Computed values

Si(100)(2×1) with OH–Si–Si–H dimers all oriented the same way in the row, after F replaces 1.7 OH/nm², recoil ejection of F from the surface, 6.878 eV F recoil perpendicular to and away from the surface, site 0.66 Å below the outermost atom, 1 F–Si surface bond, cell area 1.18 nm², 0 K, one run by r2SCAN molecular dynamics → outward normal displacement of F at t = 6.72 fs 0.53 Å, outward normal displacement of F at t = 14.71 fs 1.06 Å, outward normal displacement of F at t = 23.7 fs 1.55 Å, outward normal displacement of F at t = 34.2 fs 2.02 Å, outward normal displacement of F at t = 47.7 fs 2.53 Å, outward normal displacement of F at t = 62.7 fs 3.04 Å